Computed values

(001)-oriented Rh3Te4 surface (space group #12), slab thickness = 17.8 Å by PET-MAD-S 1.6 (machine-learned potential) → specific surface energy 1.1 J/m2
(001)-oriented NaCl-type LuN surface, slab thickness = 11.9 Å by PET-OMat-S+D3(BJ) (machine-learned potential) → specific surface energy 1.7 J/m2